Formula  Case  Method  Remark  ¹⁷O QCC (C_Q) [MHz]
In-Zn-O in the amorphous phase (In:Zn at. ratio 1:5)  O atom (bonded to 4 Zn; 3.05 Å from the defect) at an O vacancy holding one H (charge -1; as H on metal; the missing O was bonded to 1 In and 3 Zn; nearest metals Zn at 1.9 Å, Zn at 2.0 Å, Zn at 2.1 Å, In at 2.6 Å and Zn at 3.1 Å)  HSE06 on r2SCAN geometries  such values missed their lab check; a learned potential made the glass; metals trap two of the electrons, and in HSE06 such forms are almost never as stable as charge +1  -1.86